First-principles data

At the RPBE//rev-vdW-DF2 level, the reaction SiClN(CH3)2* → N(CH3)2* + SiCl* on Si-terminated PtSi(011) (axes b < a < c) shows an activation energy (Ea) relative to the adsorbed reactant state of 0.62 eV.
At the r²SCAN+rVV10 level, the reaction O-H* + O-InMe2* → (O)2InMe* + CH4 (later ligand exchange; following O-H* + InMe3 → O-InMe2* + CH4; the grafted In is bonded to one O of the surface) on a-SiO2 surface, OH coverage 4.1 nm⁻² (1.45 nm² simulation cell) (remark: one patch of a glass that a learned potential made) shows a new In-O bond length in the product of 2.04 Å.
At the binary-encounter-Bethe (BEB) theory on Hartree-Fock orbitals with an ωB97M-V threshold level, gaseous Ru(EtCp)Me(CO) (name: carbonyl(ethylcyclopentadienyl)(methyl)ruthenium) (remark: not checked against measurements; Hartree-Fock's electronic state may differ from DFT's) shows an electron-impact TICS at 50 eV of 24.7 Å², an electron-impact TICS at 70 eV of 26.5 Å², an electron-impact TICS at 100 eV of 26.0 Å², an electron-impact TICS at 200 eV of 21.0 Å², an electron-impact TICS at 500 eV of 12.5 Å² and an electron-impact TICS at 1000 eV of 7.62 Å².
According to scalar-relativistic r²SCAN, an isolated system of one neutral sodium atom and one neutral argon atom (lowest electronic state found, unrestricted calculation) has a ⟨S²⟩(R = 1.5 Å) of 0.75, a ⟨S²⟩(R = 1.6 Å) of 0.75, a ⟨S²⟩(R = 1.8 Å) of 0.75, a ⟨S²⟩(R = 2 Å) of 0.75, a ⟨S²⟩(R = 2.2 Å) of 0.75 and a ⟨S²⟩(R = 2.4 Å) of 0.75.
According to DFT-HSE06, a H_{i} center in zinc-blende ZnS (minimum-energy configuration at every charge state) (remark: it may have changed its form; not checked against measurements) has a charge transition level ε(+1/-1) relative to the VBM at -2% biaxial strain in the (001) plane, most favorable defect orientation of 2.168 eV.
According to DFT-r2SCAN, an O atom (bonded to 1 In and 2 Ga; 2.86 Å from the defect) at an O vacancy holding one H (charge -1; as H on metal; the missing O was bonded to 1 In and 2 Ga; nearest metals Ga at 1.5 Å, Zn at 1.6 Å, Zn at 2.3 Å, Ga at 2.5 Å and Ga at 3.0 Å) in amorphous form of InGaZnO4 (remark: such values missed their lab check; a learned potential made the glass; metals trap two of the electrons, and in HSE06 such forms are almost never as stable as charge +1) has a ¹⁷O NMR quadrupolar coupling parameter C_Q of 6.08 MHz and an EFG asymmetry parameter η of 0.09.
According to ωB97M-V/C-PCM//B3LYP-D4, Sn(OH)3–OSn(OH)3 + H2O (aqueous Sn–O cleavage, SnO2 cluster model) (hydrolysis in pure H₂O, 3 explicit waters in addition to the reactants) (remark: this method missed its lab check; includes the metal's uptake of water; the metal may hold too few waters; forms with a further bridge, which can be much lower, were left out) has a ΔG of the reactant complex vs. separated reactants (25 °C) of -85.1 kJ mol⁻¹, a ΔG(separated reactants → TS) at 25 °C for Sn–O rupture of -35.4 kJ mol⁻¹ and a Gibbs free energy of the product complex relative to the separated reactants at 25 °C of -33.4 kJ mol⁻¹.
According to HSE06 (relaxed in HSE06), substitutional N at the O site in amorphous In2O3 (O site with original O–In bond lengths of 2.15, 2.17, 2.20 and 2.33 Å, EF at the CBM, referenced to ½N2 and ½O2) (remark: a learned potential made the glass; not checked against measurements, and a related check on crystals missed; one site in one model) has a defect formation energy E^f[X^q] for q = +1 of 5.24 eV, a defect formation energy E^f[X^q] for q = 0 of 4.59 eV and a defect formation energy E^f[X^q] for q = -1 of 4.04 eV.
According to DFT-r2SCAN, an In atom (bonded to 4 O and 1 H; to 5 O without the defect; 1.77 Å from the defect) at an O vacancy holding one H (charge -1; as H on metal; the missing O was bonded to 3 In; nearest metals In at 1.8 Å, In at 1.9 Å, In at 2.1 Å, Ga at 3.5 Å and In at 3.7 Å) in a-InGaZnO (In:Ga:Zn = 3:1:1) (remark: not checked against measurements; a learned potential made the glass; it may ionize in a larger cell; metals trap two of the electrons, and in HSE06 such forms are almost never as stable as charge +1; without the cell's charged background, about 0.2 eV higher per unit of positive charge; with the core hole its sign may differ) has an In 1s binding energy shift without final-state effects, relative to the In average in the defect-free film of 0.36 eV and a ΔEB(In 1s, initial state) with respect to the same site in the defect-free cell of 0.29 eV.
At the r²SCAN+rVV10//rev-vdW-DF2 level, adsorbed cyclo-C(CH2CH3)CH2CH2CHCH on the (10-15) surface of ruthenium (remark: the same calculation in rev-vdW-DF2 missed its lab check) shows a formation energy relative to CH4(g) and H2(g) of 4.37 eV.
According to B2GP-PLYP-D3(BJ)//ωB97X-D3(BJ), dissociative ionization of gas-phase CBrI2 by electron impact to give CBrI⁺ + I + 2e⁻ (remark: not checked against measurements) has a thermodynamic energy threshold E_thr at 0 K of 10.21 eV.
According to DFT-HSE06, a Sn_{As} center in In3AlAs4 [P-43m, #215] (atomically ordered alloy) (remark: spin-orbit coupling matters here, and is left out; a charge may not be stable; not checked against measurements) has a (1+/0) defect level above the top of the valence band of 0.11 eV and a (1+/0) defect level below the bottom of the conduction band of 0.93 eV.